| formula | symmetry | system | theory | ⟨dNN⟩ [Å] | height difference between the highest and lowest nuclei in the film [Å] | minimum nearest-neighbour distance [Å] |
|---|---|---|---|---|---|---|
| Hf6Zr2N | Fm-3m, cubic | (111) facet, 15.4 Å film | DFT (r2SCAN) | 2.419 | 12.85 | 2.189 |